Calculations on aqueous [SbCl2(OH)(H2O)] (seesaw, singlet) with ωB97M-V/SMD//B3LYP-D4 with no outer waters yield a lowest Sb–Cl Wiberg bond index of 0.66, a largest Sb–Cl Wiberg bond order of 0.74, a Sb–OH Wiberg bond index of 0.74 and a Sb–O(water) Wiberg bond order of 0.18.